Task: estimate the rev-vdW-DF2 result for a 4-atom Mn cluster on α-cristobalite SiO2(101) with 2.4 OSiMe3 and 2.4 OH per nm² (lowest form found, unreacted with the surface) (remark: the same calculation in r2SCAN+rVV10 missed its lab check; may include a change of the surface itself; an atom lies within the surface; rests on an intact structure that is metastable against reacting with the surface; a cluster changed between flat and heaped in this method; the flat form may be barely stable, or a saddle; its magnetic state differs between methods; the flat form isn't level).
Answer: cohesive energy per atom of the adsorbed cluster, including its bonding to the surface, vs. free atoms (positive = bound) 1.20 eV and fragmentation energy into adsorbed clusters of 2 and 2 atoms 2.40 eV

Q: What does ωB97X-D3(BJ) give for the transition structure for the gas-phase insertion reaction between NiCl$_2$ and SiF$_2$ to give Ni(SiClF$_2$)Cl (on the singlet potential energy surface) (remark: spin-contaminated)?
A: The length of the Ni-Cl bond being cleaved is 2.21 Å, the Ni-Cl Mayer bond order (breaking bond) is 0.69, the bond-forming Ni···Si distance is 2.62 Å, the Mayer bond order between the bond-forming Ni and Si atoms is 0.33, the bond-forming Si···Cl distance is 2.41 Å and the Mayer bond order between the bond-forming Si and Cl atoms is 0.53.

Task: estimate the HISS result for H interstitial close to the Ge(001)/HfO$_2$ interface (3.9 Å into the Ge from interface 1, the upper (001) face of Ge against HfO2, bonded to 1 Ge at charge +1, bonded to 1 Ge at charge -1, Fermi level at the VBM of Ge, against H2 molecules) (remark: one site in one model; includes a wider rearrangement of the stack; not converged with the cell's size; its depth differs with its charge; not checked against measurements).
Answer: E$_f$ (q = +1) -1.62 eV

Q: What does harmonic transition-state theory on RPBE//rev-vdW-DF2 give for H loss from cyclo[CH$_2$CH$_2$CH$_2$CH$_2$CH$_2$]* to the surface, giving cyclo[CH$_2$CH$_2$CH$_2$CH$_2$CH]* + H*, on Si/Ti-terminated Ti$_5$Si$_3$(0001) (remark: the program warned about an electronic state; the reactant is unbound in this method, so this means little)?
A: The log10 k$_f$(200 °C) in s⁻¹ is 11.1, the log10 k$_f$(300 °C) in s⁻¹ is 11.4 and the log10 k$_f$(400 °C) in s⁻¹ is 11.7.

Task: estimate the HSE06 hybrid DFT result for a defect pair of O-site N and Mg-site Na ($\mathrm{N_{O}}$–$\mathrm{Na_{Mg}}$) in rock-salt MgO (charge 0, spin 1, about C2v symmetry, nucleus: Mg with 5 O at 2.02 to 2.12 Å and 1 N at 2.22 Å, 2.22 Å from the atom with the most spin, mean of 4 alike).
Answer: ²⁵Mg NQCC 2.00 MHz, quadrupolar asymmetry parameter η$_Q$ 0.85, Voronoi atomic spin population ρ 0.006 electrons, s-orbital spin population in the atom's PAW sphere -0.001 electrons and d-orbital spin population in the atom's PAW sphere 0.001 electrons

Q: What does DD-PBE0 on HSE06 geometries give for a defect pair of Si-site P and Si-site Ti ($\mathrm{P_{Si}}$–$\mathrm{Ti_{Si}}$) in beta-Si$_3$N$_4$ (charge 0, spin 1/2, about C1 symmetry, nucleus: Si with 4 N at 1.67 to 1.74 Å, 2.98 Å from the atom with the most spin)?
A: The Voronoi atomic spin population ρ is 0.005 electrons.

Task: estimate the optB88-vdW//rev-vdW-DF2 result for HCOOH* dissociation to CHOH* and O* on the Rh(111) surface at a Cp precoverage of 1.9 nm⁻² (A = 1.57 nm²) (remark: the same calculation in rev-vdW-DF2 missed its lab check on clean surfaces' barriers; any barrier to entering the layer is left out).
Answer: transition-state energy relative to the gas-phase reactant 0.18 eV

Q: What does r2SCAN meta-GGA give for an O atom (bonded to 2 Ga and 1 Zn; 2.92 Å from the defect) at an O vacancy holding one H (charge +1; as H on metal; the missing O was bonded to 3 Ga; nearest metals Ga at 1.6 Å, Ga at 2.2 Å, Ga at 2.7 Å, Zn at 3.2 Å and Ga at 3.5 Å) in a-GaZnO (Ga:Zn = 2:1) (remark: not checked against measurements; a learned potential made the glass; without the cell's charged background, about 0.2 eV higher per unit of positive charge; with the core hole its sign may differ)?
A: The ΔE$_B$(O 1s, initial state) with respect to the pristine-film O average is 0.03 eV and the defect-induced initial-state shift in the O 1s binding energy of the same atom is -0.07 eV.

Task: estimate the RPBE//r²SCAN+rVV10 result for the ligand transfer F* + SOCl2 → Cl* + SOFCl, which hands Cl to a top Ga atom (originally bonded to 5 F) on GaF$_3$(01$\bar{1}$2) at its fivefold site (cell area 2.01 nm²) (remark: r2SCAN+rVV10 missed its lab check on barriers; the barrier may be largely the molecule's release from another site).
Answer: barrier height measured from the adsorbed state 0.89 eV, transition-state energy vs. reactants at infinite separation 0.75 eV and reverse reaction barrier with the products still adsorbed 0.01 eV

Task: estimate the r²SCAN on r²SCAN+rVV10 geometries result for an O atom (in Cl2HOTi; bonded to H and Ti, and to Ga of the surface) of the adsorbed product of the step O-TiCl3* + H2O → O-TiCl2(OH)* + HCl (earlier: TiCl4 binds at O-H and loses Cl as HCl) on InGaZnO$_4$ (amorphous, 6.9 surface OH per nm²) (adsorbate coverage of 0.86 per nm²) (remark: one small patch, and a learned potential made the glass; the surface is metastable, as it has a lower form; the product may have lower forms).
Answer: ground-state QTAIM charge of O -1.27 e, final-state Bader charge of O, including the core-hole charge -0.78 e and Bader electrons gained by the adsorbate upon core-hole creation (overestimates the charge transfer) 0.25

Q: What does ωB97M-V/SMD//B3LYP-D4 with no outer waters give for [Ba(NO$_3$)(H$_2$O)$_8$]⁺ dissolved in water (capped square antiprismatic, singlet, ligand bound by 1 O; ligand, in any protonation state: nitrate)?
A: The Ba–O(ligand) Wiberg bond index is 0.05 and the Ba–OH₂ bond order (Wiberg) is 0.04.

Task: estimate the RPBE//rev-vdW-DF2 result for RuCl4 on Ru(0001) with 5.9 preadsorbed Cl atoms per nm² (1.02 nm² of surface per periodic cell) (remark: the same calculation in rev-vdW-DF2 missed its lab check on clean surfaces; an adsorbed state may be short-lived).
Answer: adsorption energy E$_{ads}$ (negative = bound) -0.40 eV

Task: estimate the HSE06 hybrid DFT result for Ba-site Rh ($\mathrm{Rh_{Ba}}$) in tetragonal BaTiO$_3$ (remark: the perfect host is probably unstable at 0 K).
Answer: lowest stable charge state -1 e

Task: estimate the HSE06 hybrid DFT result for Ti-site Zr ($\mathrm{Zr_{Ti}}$) in anatase (TiO$_2$) (remark: a further charge may be stable).
Answer: single stable charge state of the dopant 0.00 e

Q: What does PBEsol (partly with r²SCAN force constants) + T-matrix give for Al-site B ($\mathrm{B_{Al}}$) in zinc-blende AlSb (electrically neutral) (remark: not checked against measurements)?
A: The lowest resonance frequency in phonon scattering from the phase shifts, including broad resonances is 2.9 THz.

Task: estimate the ωB97M-V//ωB97X-D3(BJ) result for the gas-phase dissociative ionization e⁻ + SeMe(OtBu) → Se(OtBu)⁺ + CH3 + 2 e⁻ (remark: not checked against measurements).
Answer: thermodynamic threshold energy at 0 K 10.71 eV

Q: What does LAK on r²SCAN geometries give for an O atom (bonded to 4 Ga; to 3 Ga without the defect; 2.29 Å from the defect) at interstitial H (charge -1; as H on metal; nearest metals Ga at 1.6 Å, Ga at 1.8 Å, Ga at 2.8 Å, Ga at 2.8 Å and Ga at 3.0 Å) in Ga$_2$O$_3$ with an amorphous structure (remark: such values missed their lab check; a learned potential made the glass; usually not the lowest form at this charge; includes a lasting rearrangement of the glass)?
A: The ¹⁷O C_Q is 2.43 MHz.

Task: estimate the r2SCAN meta-GGA result for Si at the Ir(111)/β-Si$_3$N$_4$(0001) coincidence interface (lowest-energy site, one solute atom per 1.60 nm², 25:3 surface unit cell match, twist angle 30°, Si$_3$N$_4$ strain 3.2% and 3.2%) (remark: an idealized interface, with no sites tried inside the Si3N4).
Answer: minimum Si-Ir distance from the solute 2.50 Å and volume of the Voronoi polyhedron around the Si solute 12.2 Å³

Task: estimate the LDA on r²SCAN+rVV10 geometries result for (001)-oriented polar orthorhombic Hf$_{0.5}$Zr$_{0.5}$O$_2$ (space group Pca2_1) between short-circuited (110)-oriented tungsten electrodes (8 cation planes thick, ordered alloy, bcc W strained to fit the film, single domain, polarization counted from cubic fluorite, with Ge in place of all the outermost cations at its top interface) (remark: not checked against measurements; an interface reacted).
Answer: change in mean electron barrier of both interfaces on polarization reversal (P$_{up}$ − P$_{down}$) -0.86 eV and energy of the up-polarized state relative to the down-polarized state -0.15 J m-2

Q: What does HSE06 ΔSCF give for a Si atom (bonded to 1 O at 1.87 Å and 3 Si at 2.34 to 2.38 Å; 2.5 Å from the defect's centre; 0.8 Å into the Si0.75Ge0.25 from the interface) at interstitial H (charge +1; 1.2 Å into the amorphous SiO2 from the interface) in a stack of SiO$_2$-capped Si$_{0.75}$Ge$_{0.25}$(110) pseudomorphically strained to silicon (remark: atoms' shifts narrowly missed their lab check; one small model of the interface; the frozen core made Si's shifts 12% too large in test molecules)?
A: The Si 2p core-level shift relative to the mean binding energy inside defect-free Si$_{0.75}$Ge$_{0.25}$ is 1.68 eV.

Q: What does LAK on r²SCAN geometries give for an O atom (bonded to 3 Ga; 3.81 Å from the defect) at an O vacancy holding one H (charge -1; as H on metal; the missing O was bonded to 1 In and 2 Ga; nearest metals Ga at 1.4 Å, Ga at 1.6 Å, In at 2.4 Å, Ga at 2.9 Å and Ga at 3.4 Å) in a-InGaO (In:Ga = 1:5) (remark: such values missed their lab check; a learned potential made the glass; metals trap two of the electrons, and in HSE06 such forms are almost never as stable as charge +1)?
A: The ¹⁷O C_Q is 4.48 MHz.

Task: estimate the r²SCAN+rVV10 result for a Cl atom (in ClOS; bonded to S, and to Hf of the surface) of reacted SOCl2 (split into ClOS (on Hf and O) and Cl (on Hf)) on clean monoclinic HfO$_2$($\bar{1}$11) surface (adsorbate coverage of 0.76 per nm²) (remark: other products may be lower).
Answer: length of the Cl–S bond 2.40 Å, bond length between adsorbate Cl and surface Hf 2.71 Å and height z (z = 0 at the top heavy atom of the adsorbate-free surface) 1.8 Å

Q: What does r²SCAN+rVV10 give for the removal of one surface atom as SiI4(g) on 4H polytype SiC(11$\bar{2}$0), adsorbed I coverage 7.5 nm⁻² on the initially clean surface (cell area 1.07 nm²) (remark: not checked against measurements; an upper bound)?
A: The removal energy of the most easily removed site found, with surface species providing any ligands is 3.29 eV.

Q: What does DD-PBE0 on HSE06 geometries give for Y on Hf's site in HfSiO4 [I41/amd] (charge 0, spin 1/2, about C1 symmetry, nucleus: Y with 8 O at 2.21 to 2.39 Å, part of the defect, 4.8 Å from the atom with the most spin) (remark: the defect's images may have set the spin's place; the isotropic part lacks core polarization)?
A: The isotropic hyperfine constant a of yttrium-89 is -1.97 MHz and the anisotropic ⁸⁹Y hyperfine parameter b (A∥ = a + 2b) is -0.71 MHz.